Task: estimate the vdW-DF-C09 result for an ultrathin sheet of Bi2AsSb3Se4Te5 (remark: doubtful: it includes the strain energy of another functional's geometry).
Answer: E_mix (reference: Bi3Sb3Se4Te5 and As3Sb3Se4Te5 sheets of the same type) 7.193 meV per atom

Task: estimate the vdW-DF-C09 result for a sheet of BiAs2Sb3Se4Te5 (remark: doubtful: it includes the strain energy of another functional's geometry).
Answer: E_mix (reference: Bi3Sb3Se4Te5 and As3Sb3Se4Te5 sheets of the same type) 5.003 meV per atom